First-principles data

Calculations on TaV₆Ge₆ (P6/mmm, #191) with r²SCAN yield a D_calc of 7.98 g/cm3, an energy relative to competing phases of 9 meV per atom, an atomisation energy per atom of 4.91 eV/atom and a DOS at E_F of 0.57 per eV per atom.
Calculations on LiMnInS₃ (R3m, #160) with r²SCAN yield a maximum local magnetic moment of 4.10 μB, a saturation magnetization of 0.00 T and an E(lowest non-FM order) − E(FM) of -144 meV per magnetic atom.
Calculations on GdReOs (Cmcm) with r²SCAN yield an E_form of -0.22 eV/atom.
Calculations on Hf₂Pd₃ (P4/mmm, #123) (compare: mixture) with GGA-PBE yield a volume per atom (PBE) of 18.44 Å³ per atom and a formation energy (DFT-PBE) of -0.658 eV/atom.
Calculations on Cs2PbCdTe4 (I-42m) with r2SCAN+rVV10 yield a bulk modulus B of 19 GPa.
With r²SCAN, we obtain for Tc₃Rh (Pmm2, #25) an E_form of -0.12 eV/atom.
With r²SCAN, we obtain for AgInCr₄Se₈ (F4̄3m, #216) a calculated E_gap of 0.33 eV.
Calculations on monoclinic Sr₂FeWO₆ with r2SCAN+U yield a total magnetic moment per atom of 0.00 Bohr magnetons per atom.